O vacancy with added F near the amorphous ZrO2/amorphous Al2O3 interface (0.1 Å deep in a-Al2O3, measured from interface 1) was studied in hybrid DFT (HSE06) (remark: one site in one model; a metastable level; the glass itself may hold the carrier; this method missed its lab check), where its transition level above valence band of amorphous ZrO2 (0/-1) equals 4.58 eV.